First-principles data

a shorted capacitor of tetragonal (P4mm) PbTiO3 (001) between RuO2-ended SrRuO3(001) electrodes, 17 cation planes thick, ending in PbO, at -1% biaxial strain, cubic perovskite SrRuO3 strained to fit the film, abrupt single-domain model by PBEsol with a finer k-mesh on r²SCAN+rVV10 geometries (remark: the same calculation in r2SCAN+rVV10 missed its lab check; sensitive to spin; carriers spilled into the film in r2SCAN+rVV10, so barriers and fields reflect a pinned band edge, not the interface; includes any change in the interface's bonding) → change in the electron barrier on polarization switching (pointing away from the electrode minus toward it) 1.22 eV
AlN (#186), ordered alloy with carbon at a site fraction x = 1/8 on the nitrogen sublattice, wurtzite structure, neutral Al8N7C cell of symmetry Cm, in tension along [0001], other stresses relaxed by r2SCAN (remark: the cell distorts with no load, and only one orientation of that was followed) → transverse strain (along [11-20], at 1% tensile strain) -0.1 %, transverse strain (along [11-20], at 2.5% tensile strain) -0.3 %, transverse strain (along [11-20], at 3.1% tensile strain) -0.4 %
reduced-density amorphous InGaZnO₄ (ρ = 5.53 g cm⁻³), O atom (bonded to 1 In, 1 Ga and 1 Zn at 1.94 to 2.19 Å), pristine, quenched model 2 by HSE06 on r²SCAN geometries (remark: such values missed their lab check; a learned potential made the glass) → quadrupole coupling C_Q of ¹⁷O -3.91 MHz
6-atom Ru cluster on the bare α-MoO₃(010) surface, lowest-energy 3D or upright configuration by r²SCAN+rVV10 → shortest Ru-Ru distance within the cluster 2.24 Å, shortest distance to a surface O atom 1.97 Å, net Bader charge on the cluster 2.18 e, net Hirshfeld spin moment on the cluster 0.0 μB, adhesion energy against the free cluster frozen in this shape (positive if bound) 8.18 eV
low-quartz SiO₂(0001), initially bare with surface Si-O-Si linkages, after 7.0 O per square nanometer are each substituted with 2 Cl, reaction O(surface) + Cl2(g) → 2 Cl(surface) + 1/2 O2(g), 1.44 nm² slab cell by RPBE//r²SCAN+rVV10 (remark: not checked against measurements; a rebuilt layer, which a real surface needn't reach) → mean reaction energy (from zero up to this coverage) 0.83 eV
intermediate in the gas-phase exchange of ligands between MoOCl₄ and Al(C₂H₅)₃ to give MoO(C₂H₅)Cl₃ and Al(C₂H₅)₂Cl, singlet, both breaking and forming bonds present, off the reaction path by ωB97M-V//ωB97X-D3(BJ) (remark: not checked against measurements) → enthalpy at 298 K relative to the separated reactants -44.5 kJ/mol
amorphous indium-zinc oxide (1:1 In:Zn), In atom (bonded to 6 O; to 5 O without the defect; 2.74 Å from the defect) at interstitial H (charge -1; as a hydroxyl; nearest metals In at 2.7 Å, In at 2.7 Å, In at 2.9 Å, In at 3.1 Å and Zn at 3.1 Å) by LAK on r²SCAN geometries (remark: such values missed their lab check, which had only other elements; a learned potential made the glass; it may ionize in a larger cell; metals trap two of the electrons, and in HSE06 such forms are almost never as stable as charge +1; includes a lasting rearrangement of the glass) → quadrupole coupling C_Q of ¹¹⁵In -308 MHz
alpha-Al₂O₃ (#167), carbon–carbon defect pair (C_O–C_Al), charge state -3 by r2SCAN → Bader charge of Al (one atom 3.4 Å from the defect's centre) 2.51 e
diamond cubic Si (Fd-3m), N on Si's site next to S on Si's site, charge +1, atom: N with 3 Si at 1.83 to 1.84 Å, part of the defect by PBEsol ΔSCF on r²SCAN geometries (remark: such values missed their lab check; one k-point can split like atoms by about 0.3 eV) → core-level N 1s binding-energy shift (relative to N on Si's site at charge -1) 0.74 eV
aqueous Ge–O bond hydrolysis in the SiGe oxide cluster model Ge(OH)₃-OSi(OH)₃, 3 additional explicit water molecules, pure water, associative mechanism by ωB97M-V/SMD//B3LYP-D4 (remark: this method missed its lab check) → electronic energy of the third intermediate relative to the separated reactants (adduct) -23.9 kJ/mol, electronic energy of the product complex relative to the separated reactants -47.5 kJ/mol
polar Pca2₁ phase of Hf₀.₅Zr₀.₅O₂ with 18.8 cat.% Bi and compensating vacancies on 4.69% of O sites, cell relaxed to zero stress, single Hf₁₃Zr₁₃Bi₆O₆₁ SQS, lowest-energy polarization inversion path found with no imposed uniformity, 32 f.u. by LDA (remark: not checked against measurements) → switching barrier 46.6 meV per formula unit
amorphous HfO2 with 6.7 OH per nm², C atom (bonded to 2 C and S) of intact adsorbed PhSH, coverage 0.84 per nm² by r²SCAN ΔSCF on r²SCAN+rVV10 geometries (remark: its lab check passed, but had no case like this; one small patch, and a learned potential made the glass) → core-level C 1s binding energy (from the vacuum level of the adsorbate-free surface, calibrated to one measured line) 290.49 eV
SiO₂/Si(001) (model 3), Si dangling bond (backed by three Si, a model of the Pb1 centre) near the interface, 1.0 Å into the Si from interface 1, total charge 0, reaction: Si-H → bare Si + H in a nearby bond by HSE06 (remark: one path at one site in one model; this method missed its lab check) → forward barrier 2.60 eV, reverse barrier 0.56 eV, reaction energy (final less initial state) 2.04 eV
cristobalite-like GeSe₂ (#122), arsenic replacing germanium (As_Ge) by DD-RSH-CAM → distance from the As atom to its nearest neighbour, Se (charge +1) 2.33 Å, displacement of the As atom from the lattice site (charge +1) 0.01 Å, distance from the As atom to its nearest neighbour, Se (charge 0) 2.39 Å, displacement of the As atom from the lattice site (charge 0) 0.18 Å, distance from the As atom to its nearest neighbour, Se (charge -1) 2.43 Å, displacement of the As atom from the lattice site (charge -1) 0.47 Å
dissociation of GaH₂Br⁻ into GaH₂ and Br⁻ in the gas phase by ωB97M-V//ωB97X-D3(BJ) (remark: not checked against measurements) → dissociation energy at 0 K 1.45 eV
aqueous Si(SiH₃)₂(OH)-SiH₃ + H2O reaction assisted by HF (Si–Si cleavage in a cluster model of silicon), 3 extra explicit H2O, [etchant] = 1 M, associative pathway by ωB97M-V/SMD//B3LYP-D4 (remark: this method missed its lab check) → gas-phase electronic part of the Gibbs energy barrier at 25 °C 125.6 kJ/mol, continuum solvation part of the Gibbs energy barrier at 25 °C -59.4 kJ/mol, zero-point part of the Gibbs energy barrier at 25 °C 3.4 kJ/mol, thermal enthalpy part of the Gibbs energy barrier at 25 °C -3.0 kJ/mol, entropic (-TΔS) part of the Gibbs energy barrier at 25 °C 59.0 kJ/mol
C₂H₂(ads) → CHC(ads) + H(ads) on NiAl(110) with mixed Al/Ni termination by r²SCAN+rVV10//rev-vdW-DF2 (remark: not checked against measurements) → reaction energy (each species adsorbed separately) 0.38 eV
COOH(ads) → COH(ads) + O(ads) on the Ru(0001) surface by rev-vdW-DF2 (remark: not checked against measurements) → reaction energy (each species adsorbed separately) -0.80 eV
sphalerite ZnTe, antimony replacing tellurium (Sb_Te) by DD-RSH-CAM (remark: not converged with the cell's size; a lower state may be missing; this method missed its lab check on levels) → zero phonon line (electron capture at charge 0) 2.16 eV, relaxation energy (electron capture at charge 0) 0.24 eV, mean phonon energy (electron capture at charge 0) 22 meV, lower bound on the Huang Rhys factor (electron capture at charge 0) 11.1, classical barrier to nonradiative capture (electron capture at charge 0) 3.80 eV, emission peak if radiative (electron capture at charge 0) 1.91 eV
bare Cu(111) substrate, ordered monolayer of the thiol C2H6S (R-SH → RS* + ½ H2, R = ethyl), grafting density 3.64 molecules/nm², 1 per simulation cell by BEEF-vdW on rev-vdW-DF2 geometries (remark: this kind of calculation missed its lab check; without the metal adatoms that real thiolates bind; such changes were mostly too negative) → change in work function on coating -0.93 eV
acac(ads) + HCOOH(ads) → Hacac(ads) + HCOO(ads) on Co(0001), Hacac: acetylacetone (enol), acac: acetylacetonate by rev-vdW-DF2 (remark: not checked against measurements) → reaction energy (each species adsorbed separately) -0.16 eV
the gas-phase reaction ZrCp2Br2 → ZrCp2Br + Br by a collision-limit estimate on PBE0-D3(BJ) (remark: not checked against measurements) → log10 of an upper bound on the high-pressure rate constant in s⁻¹ (200 °C) -22.0, log10 of an upper bound on the high-pressure rate constant in s⁻¹ (300 °C) -15.1, log10 of an upper bound on the high-pressure rate constant in s⁻¹ (400 °C) -10.4
CHCHC adspecies on the Si-terminated (011) surface of PtSi (cell axes b < a < c) by rev-vdW-DF2 → shortest bond from adsorbate C to surface Si 1.87 Å, shortest bond from adsorbate C to surface Pt 2.14 Å, longest C-C bond length within the adsorbate 1.45 Å, longest C-H bond length within the adsorbate 1.10 Å
zinc-blende InP (F-43m), Te on P's site, charge +1 by r²SCAN + T-matrix (remark: not checked against measurements; the defect's scattering is probably a little low; a weak resonance can come from the cell's size) → resonant phonon-scattering frequency 1.5 THz